Simulation summary

Crystal, System, Theory, Remark, Transition level above valence band of orthorhombic Hf0.5Zr0.5O2 (+4/+3) [eV], Transition level above valence band of orthorhombic Hf0.5Zr0.5O2 (+3/+2) [eV]
O vacancy with added 2 H near the interface of orthorhombic Hf0.5Zr0.5O2(100) on amorphous SiO2, located 0.3 Å inside the orthorhombic Hf0.5Zr0.5O2 layer from interface 1, HISS, one site in one model; a metastable level in HSE06; the passivant doesn't stay bonded at the defect; the same calculation in HSE06 missed its lab check, 4.64, 2.17